Calculated properties

ωB97M-V/C-PCM//B3LYP-D4 predicts that the reaction of Si(OSiH3)(OH)2–OSiH3 (model compound for SiO2) with H3PO4 and the H3O⁺ ion that cleaves the Si–O linkage in water (3 further explicit waters, etchant at 1 mol/L, its parts already together, associative path) (remark: this method missed its lab check; in ωB97M-V/SMD it lies below a neighboring minimum, so is no barrier from that side) has a Gibbs energy of the third transition state relative to the separated reactants (Si-O breaks, 25 °C) of 62.5 kJ/mol.
r2SCAN-D4/SMD//B3LYP-D4 predicts that the aqueous cleavage of the Si-N bond of Si(NH2)3-NHSi(OH)3 (a cluster model of silicon nitride) by water (3 further explicit waters, in pure water, associative path) (remark: this method missed its lab check; in ωB97M-V/SMD it lies below a neighboring minimum, so is no barrier from that side) has a Gibbs energy of the third transition state relative to the separated reactants (H transfer, 25 °C) of -7.2 kJ/mol and a Gibbs energy of the fourth transition state relative to the separated reactants (H transfer, 25 °C) of -7.4 kJ/mol.
ωB97M-V/C-PCM//B3LYP-D4 predicts that the aqueous cleavage of the Si-O bond of Si(CH3)(OH)2-OSi(OH)3 (a cluster model of a low-k organosilicate) by HF with H3O⁺ (3 further explicit waters, etchant at 1 mol/L, its parts already together, associative path) (remark: this method missed its lab check; in ωB97M-V/SMD it lies below a neighboring minimum, so is no barrier from that side) has a Gibbs energy of the third transition state relative to the separated reactants (H transfer, 25 °C) of 34.0 kJ/mol.
PBE0-D3(BJ)/SMD//B3LYP-D4 predicts that the reaction of Zr(OH)2F–OZr(OH)3 (model compound for ZrO2) with HF and the H3O⁺ ion that cleaves the Zr–O linkage in water (3 further explicit waters, etchant at 1 mol/L, its parts already together, a path on which the metal first binds the new group) (remark: this method missed its lab check; in ωB97M-V/SMD it lies below a neighboring minimum, so is no barrier from that side; includes the metal's uptake of water; the metal may hold too few waters; forms with a further bridge, which can be much lower, were left out) has a Gibbs energy of the third transition state relative to the separated reactants (2 H transfers, 25 °C) of -100.4 kJ/mol.
ωB97M-V/C-PCM//B3LYP-D4 gives the aqueous cleavage of the Si-Si bond of Si(AsH2)(SiH3)(OH)-SiH3 (a cluster model of silicon with arsenic) by HF2⁻ (3 further explicit waters, etchant at 1 mol/L, associative path) (remark: this method missed its lab check; in ωB97M-V/SMD it lies below a neighboring minimum, so is no barrier from that side) a Gibbs energy of the third transition state relative to the separated reactants (3 H transfers, 25 °C) of 54.8 kJ/mol.
ωB97M-V/SMD//B3LYP-D4 predicts that the aqueous cleavage of the Si-O bond of Si(OH)2F-OSi(OH)3 (a cluster model of SiO2) by two HF (3 further explicit waters, etchant at 1 mol/L, its parts already together, associative path) (remark: this method missed its lab check; in ωB97M-V/SMD it lies below a neighboring minimum, so is no barrier from that side) has a Gibbs energy of the third transition state relative to the separated reactants (Si-O breaks, 25 °C) of 38.1 kJ/mol.
LC-ωPBE-D3(BJ)/SMD//B3LYP-D4 predicts that the Si(NH2)2F-NHSiH3 + 2 HF reaction in water (Si–N cleavage, silicon nitride cluster model) (3 further explicit waters, etchant at 1 mol/L, its parts already together, associative path) (remark: this method missed its lab check; in ωB97M-V/SMD it lies below a neighboring minimum, so is no barrier from that side) has a Gibbs energy of the third transition state relative to the separated reactants (Si-F forms, 25 °C) of -55.3 kJ/mol.
PBE0-D3(BJ)/SMD//B3LYP-D4 predicts that the aqueous cleavage of the Ga-P bond of Ga(OH)2(H2O)-PH2 (a cluster model of GaP) by HBr (3 further explicit waters, etchant at 1 mol/L, its parts already together, a path on which the metal first binds the new group) (remark: this method missed its lab check; in ωB97M-V/SMD it lies below a neighboring minimum, so is no barrier from that side; includes the metal's uptake of water; the metal may hold too few waters) has a Gibbs energy of the third transition state relative to the separated reactants (Ga-P breaks, 25 °C) of -24.1 kJ/mol.
DLPNO-CCSD(T)/CBS//B3LYP-D4 plus ωB97M-V/SMD solvation predicts that aqueous Si-Sn scission with HF2⁻ as the etching species (SiH3-SnH3 cluster for SiGeSn) (3 further explicit waters, etchant at 1 mol/L, associative path) (remark: this method missed its lab check; in ωB97M-V/SMD it lies below a neighboring minimum, so is no barrier from that side) has a Gibbs energy of the third transition state relative to the separated reactants (Si-F forms and H transfer, 25 °C) of 46.9 kJ/mol.
ωB97M-V/C-PCM//B3LYP-D4 gives the aqueous cleavage of the Si-N bond of Si(OH)3-N(SiH3)2 (a cluster model of silicon nitride) by NH2OH (by its O) (3 further explicit waters, etchant at 1 mol/L, associative path) (remark: this method missed its lab check; in ωB97M-V/SMD it lies below a neighboring minimum, so is no barrier from that side) a Gibbs energy of the third transition state relative to the separated reactants (Si-N breaks, 25 °C) of 56.7 kJ/mol.
PBE0-D3(BJ)/SMD//B3LYP-D4 gives the silicon nitride wet-etch step in which water, aided by H3PO4, cleaves the Si-N bond of the model cluster Si(OH)2F-NHSiH3 in aqueous solution (3 further explicit waters, etchant at 1 mol/L, associative path) (remark: this method missed its lab check; in ωB97M-V/SMD it lies below a neighboring minimum, so is no barrier from that side) a Gibbs energy of the third transition state relative to the separated reactants (H transfer, 25 °C) of 28.7 kJ/mol.
ωB97M-V/SMD//B3LYP-D4 predicts that HBr-mediated Ga–As bond scission in the GaAs model cluster Ga(OH)2(H2O)-AsH2 in water (3 further explicit waters, etchant at 1 mol/L, its parts already together, a path on which the metal first binds the new group) (remark: this method missed its lab check; in ωB97M-V/SMD it lies below a neighboring minimum, so is no barrier from that side; includes the metal's uptake of water; the metal may hold too few waters) has a Gibbs energy of the third transition state relative to the separated reactants (Ga-As breaks, 25 °C) of -12.7 kJ/mol.
r2SCAN-D4/SMD//B3LYP-D4 gives the aqueous cleavage of the Si-Si bond of Si(SiH3)2(OH)-SiH3 (a cluster model of silicon) by F⁻ (2 further explicit waters, etchant at 1 mol/L, associative path) (remark: this method missed its lab check; in ωB97M-V/SMD it lies below a neighboring minimum, so is no barrier from that side) a Gibbs energy of the third transition state relative to the separated reactants (H transfer, 25 °C) of 30.9 kJ/mol.
ωB97M-V/C-PCM//B3LYP-D4 gives H3PO4-mediated Ga–As bond scission in the GaAs model cluster Ga(OH)2(H2O)-AsH2 in water (2 further explicit waters, etchant at 1 mol/L, a path on which the metal first binds the new group) (remark: this method missed its lab check; in ωB97M-V/SMD it lies below a neighboring minimum, so is no barrier from that side; includes the metal's uptake of water; the metal may hold too few waters) a Gibbs energy of the third transition state relative to the separated reactants (Ga-As breaks, 25 °C) of -6.2 kJ/mol.
PBE0-D3(BJ)/SMD//B3LYP-D4 gives HF-mediated Ge–O bond scission in the GeO2 model cluster GeF3-OGe(OH)3 in water (3 further explicit waters, etchant at 1 mol/L, associative path) (remark: this method missed its lab check; in ωB97M-V/SMD it lies below a neighboring minimum, so is no barrier from that side) a Gibbs energy of the third transition state relative to the separated reactants (H transfer, 25 °C) of -43.5 kJ/mol and a Gibbs energy of the fourth transition state relative to the separated reactants (H transfer, 25 °C) of -37.9 kJ/mol.
ωB97M-V/SMD//B3LYP-D4 predicts that the aqueous cleavage of the Si-Si bond of Si(GeH3)2(OH)-SiH3 (a cluster model of SiGe) by F⁻ (3 further explicit waters, etchant at 1 mol/L, associative path) (remark: this method missed its lab check; in ωB97M-V/SMD it lies below a neighboring minimum, so is no barrier from that side) has a Gibbs energy of the third transition state relative to the separated reactants (H transfer, 25 °C) of 50.4 kJ/mol.